DFT results

tetragonal La4P3Se [I4/mmm, no. 139] by SevenNet-0 (machine-learned potential) -> C44 22.10 GPa, Voigt-Reuss-Hill Poisson ratio ν_VRH 0.306, longitudinal sound speed in the polycrystalline material 4.526 km/s, shear sound speed (polycrystalline) 2.390 km/s, Debye characteristic temperature from elastic data 262.4 K
GaAl4P2As3 [I-4m2] by PET-OMat-S (machine-learned potential) -> C44 54.39 GPa, Voigt-Reuss-Hill Poisson ratio ν_VRH 0.251, hardness (Vickers, empirical estimate) 6.431 GPa, longitudinal sound speed in the polycrystalline material 6.104 km/s, shear sound speed (polycrystalline) 3.521 km/s, Debye characteristic temperature from elastic data 412.6 K
trigonal LiCaZnF6 [P312, no. 149] by PET-MAD-S 1.6 (machine-learned potential) -> C44 47.19 GPa, Voigt-Reuss-Hill Poisson ratio ν_VRH 0.280, longitudinal sound speed in the polycrystalline material 5.700 km/s, shear sound speed (polycrystalline) 3.151 km/s, Debye characteristic temperature from elastic data 453.7 K
rhombohedral NbRu3Si4 [R3, no. 146] by MACE-MPA-0 (machine-learned potential) -> C44 82.99 GPa, Voigt-Reuss-Hill Poisson ratio ν_VRH 0.296, longitudinal sound speed in the polycrystalline material 6.700 km/s, shear sound speed (polycrystalline) 3.604 km/s, Debye characteristic temperature from elastic data 500.1 K
Nb4SnC2P [P-6m2] by DFT (PBEsol) -> C44 130.8 GPa, Voigt-Reuss-Hill Poisson ratio ν_VRH 0.271, longitudinal sound speed in the polycrystalline material 6.629 km/s, shear sound speed (polycrystalline) 3.713 km/s, Debye characteristic temperature from elastic data 505.2 K
ZrHfRu2 [P4/mmm] by PET-OMat-S (machine-learned potential) -> C44 67.63 GPa, Voigt-Reuss-Hill Poisson ratio ν_VRH 0.296, longitudinal sound speed in the polycrystalline material 5.193 km/s, shear sound speed (polycrystalline) 2.796 km/s, Debye characteristic temperature from elastic data 359.5 K
rhombohedral InGa5TlSb7 [R3m, no. 160] by PET-OMat-S+D3(BJ) (machine-learned potential) -> C44 20.26 GPa, Voigt-Reuss-Hill Poisson ratio ν_VRH 0.282, longitudinal sound speed in the polycrystalline material 3.635 km/s, shear sound speed (polycrystalline) 2.001 km/s, Debye characteristic temperature from elastic data 211.8 K
K2NaZnF6 [I4/m] by DFT (r2SCAN) (remark: doubtful) -> C44 19.14 GPa, Voigt-Reuss-Hill Poisson ratio ν_VRH 0.302, longitudinal sound speed in the polycrystalline material 4.935 km/s, shear sound speed (polycrystalline) 2.629 km/s, Debye characteristic temperature from elastic data 362.3 K
hexagonal BaNiIn [P-6m2, no. 187] by PET-OMat-S (machine-learned potential) -> C44 12.83 GPa, Voigt-Reuss-Hill Poisson ratio ν_VRH 0.423
trigonal YHfNbO6 [P-31c, no. 163] by SevenNet-0 (machine-learned potential) -> C44 67.59 GPa, Voigt-Reuss-Hill Poisson ratio ν_VRH 0.312, longitudinal sound speed in the polycrystalline material 5.948 km/s, shear sound speed (polycrystalline) 3.107 km/s, Debye characteristic temperature from elastic data 434.5 K
Ca3ZnN2O [P4/mmm] by MACE-MPA-0+D3(BJ) (machine-learned potential) -> C44 25.69 GPa, Voigt-Reuss-Hill Poisson ratio ν_VRH 0.281, longitudinal sound speed in the polycrystalline material 6.288 km/s, shear sound speed (polycrystalline) 3.472 km/s, Debye characteristic temperature from elastic data 466.1 K
trigonal Ge3Sn2S5Se5 [P3m1, no. 156] by rVV10 -> C44 8.38 GPa, Voigt-Reuss-Hill Poisson ratio ν_VRH 0.305
tetragonal CaCu2SiP [I4mm, no. 107] by PET-OMat-S (machine-learned potential) -> C44 68.86 GPa, Voigt-Reuss-Hill Poisson ratio ν_VRH 0.243, longitudinal sound speed in the polycrystalline material 5.960 km/s, shear sound speed (polycrystalline) 3.474 km/s, Debye characteristic temperature from elastic data 456.5 K
tetragonal TaSiBi [P4/nmm, no. 129] by DFT (PBEsol) -> C44 98.34 GPa, Voigt-Reuss-Hill Poisson ratio ν_VRH 0.236, longitudinal sound speed in the polycrystalline material 4.438 km/s, shear sound speed (polycrystalline) 2.609 km/s, Debye characteristic temperature from elastic data 321.7 K
rhombohedral Cu2Ga2O5 [R3m, no. 160] by SevenNet-l3i5 (machine-learned potential) -> C44 17.91 GPa, Voigt-Reuss-Hill Poisson ratio ν_VRH 0.431, longitudinal sound speed in the polycrystalline material 5.918 km/s, shear sound speed (polycrystalline) 2.065 km/s, Debye characteristic temperature from elastic data 311.6 K
tetragonal CuAg2SnSe4 [I-4, no. 82] by PET-OMat-S (machine-learned potential) -> C44 16.47 GPa, Voigt-Reuss-Hill Poisson ratio ν_VRH 0.385, longitudinal sound speed in the polycrystalline material 3.460 km/s, shear sound speed (polycrystalline) 1.496 km/s, Debye characteristic temperature from elastic data 169.5 K